- clean Si(001)-2×1, strained by +3.0% in its plane, neutral Te atom on Si's site, 2.51 nm² cell: r2SCAN+rVV10 (remark: this method missed its lab check; its electronic state is in doubt) segregation energy from the ninth atomic layer to the third atomic layer (between the dimer rows) (negative if favourable) -0.78 eV, segregation energy from the ninth atomic layer to the fourth atomic layer (between the dimer rows) (negative if favourable) -0.69 eV, segregation energy from the ninth atomic layer to the sixth atomic layer (negative if favourable) -0.39 eV